Q: What does HSE06 give for a neutral tantalum-site vacancy in tetragonal NiTaO4 in No. 109 (36 atoms per supercell) (remark: doubtful)?
A: The calculated widest gap in the density of states around E_F is 0.541 eV, the calculated highest occupied to lowest unoccupied eigenvalue gap is 0.541 eV, the total magnetization of the cell is 7 μB and the highest spin magnetic moment among all atomic sites is 1.166 μB.

Task: estimate the HSE06 result for monoclinic PdPtOCl2 in No. 15.
Answer: calculated bandgap energy 2.28 eV

Q: What does r2SCAN give for the (10-10) surface of ScPd6Sn2 in P-62m (6.5 Å film) (remark: doubtful)?
A: The density of states within about 0.2 eV of the Fermi energy is 0.344 states/eV per atom.

Q: What does PBEsol give for the (100) surface of tetragonal MoCoNi2 in No. 139 (5.2 Å thick film)?
A: The magnetic moment per atom is 0.24 μB/atom.

Task: estimate the PBEsol result for the (101) surface of tetragonal HfTi3Mn2 in No. 123 (11.4 Å thick film).
Answer: workfunction 3.87 eV

Q: What does r2SCAN give for a (11-20) slab of PtFeO2 (around 8 Å in thickness, indices relative to the ordered structure's axes, outermost Fe exchanged for Ni)?
A: The highest spin magnetic moment among all atomic sites is 3.790 μB.

Q: What does PBEsol give for the neutral oxygen interstitial in trigonal Ag2IrF6 in No. 162 (27 atoms per supercell) (remark: doubtful: the cell isn't fully relaxed)?
A: The density of states within about 0.4 eV of the Fermi energy is 0.498 states/eV per atom, the spin polarization around the Fermi energy is -40.89 %, the total magnetization of the cell is 0.986 μB and the highest spin magnetic moment among all atomic sites is 0.613 μB.

Q: What does HSE06 give for Tl2ZrBr6 in R-3?
A: The calculated bandgap energy is 3.59 eV.

Q: What does rev-vdW-DF2 give for the (010) surface of orthorhombic Al2B3As3Sb2 in No. 44 (7.5 Å thick film) (remark: doubtful: it includes the strain energy of another functional's geometry)?
A: The surface energy γ is 0.85 J/m^2.

Task: estimate the r2SCAN result for a (100) film of Sr2IrO3 (about 7 Å thick (on the ordered crystal's own axes), with Cu for the outermost Ir) (remark: doubtful).
Answer: workfunction 2.62 eV

Q: What does HSE06+D3(BJ) give for monoclinic W4ReS9Te in No. 8?
A: The V/N is 17.5 Å³/atom.

Q: What does r2SCAN give for the (0001) surface of CrRh3 in P63/mmc (8.4 Å film) (remark: doubtful)?
A: The avg. NN distance r_NN is 2.623 Å, the vertical distance between the film's topmost and bottommost nuclei is 6.402 Å and the smallest interatomic separation is 2.612 Å.

Task: estimate the PET-OMat-S (machine-learned potential) result for a neutral Ga vacancy (3-fold site) in SrGa6 in P4/mmm (28-atom cell, Ga-rich).
Answer: defect formation energy 0.90 eV

Task: estimate the HSE06 result for wolframite-type InVO4 in P2/c.
Answer: calculated widest gap in the density of states around E_F 3.031 eV and calculated highest occupied to lowest unoccupied eigenvalue gap 3.031 eV

Q: What does N12 give for a neutral Ir vacancy (site 3 of 3) in Y2Ir4Ge3Si in P-4m2 (30-atom cell)?
A: The density of states within about 0.4 eV of the Fermi energy is 0.448 states/eV per atom.

Task: estimate the HSE06 result for a neutral copper-on-aluminum antisite in hexagonal YCu3Al2 in No. 191 (36 atoms per supercell).
Answer: density of states within about 0.4 eV of the Fermi energy 0.377 states/eV per atom

Q: What does PBEsol give for hexagonal TaCrAlC in No. 187?
A: The B_0 is 187 GPa.

Q: What does rVV10 give for an atomically thin sheet of monoclinic NbMoS3Se in No. 6 (layer number N = 1)?
A: The cleavage energy E_cl is 0.50 J/m^2.

Task: estimate the r2SCAN+D3(BJ)-ATM result for the (100) surface of CaCuSn in P4/nmm (8.9 Å film).
Answer: workfunction 3.74 eV

Task: estimate the PET-OMAD-S (machine-learned potential) result for the neutral hydrogen interstitial in triclinic Sr3CuSn3 in No. 2 (28-atom supercell, elemental reference states).
Answer: defect formation energy -0.13 eV

Task: estimate the LDA result for nickel on the zinc site (site 1 of 3) in orthorhombic Sr2Pt3Zn4In in No. 21 (1 out of 12).
Answer: density of states within about 0.4 eV of the Fermi energy 0.441 states/eV per atom

Q: What does r2SCAN give for the (001) surface of orthorhombic Mg2C3 (dimagnesium tricarbide) in No. 58 (5.6 Å thick film)?
A: The calculated E_g^dir is 1.065 eV.

Task: estimate the optB88-vdW result for a (100) slab of CaAgCuSi2 (~8 Å thick).
Answer: workfunction 4.22 eV

Task: estimate the PBEsol result for KTlI2 in C2/m (remark: doubtful: it relaxed to a cell whose proportions differ from the given one's by over 8%).
Answer: V/N 42.2 Å³/atom